Calculations on zirconium nickel stannide half-Heusler (temperature: 900) with r2SCAN+rVV10 yield a lattice thermal conductivity along c at 900 K by the Boltzmann equation in r2SCAN of 5.99 W/(m K).